{"compound": "1.5% biaxially compressed SiO₂/Si(001)", "system": "Si atom (bonded to 3 Si at 2.34 to 2.40 Å; 3.5 Å from the defect's centre; 7.6 Å into the Si from the interface) at a Si vacancy (charge -1; spin moment 1 μB; 7.7 Å into the Si from the interface) in a stack", "method": "hybrid DFT (HSE06)", "remark": "one small model of the interface", "silicon partial atomic charge (IAO scheme, ground state) [e]": -0.13}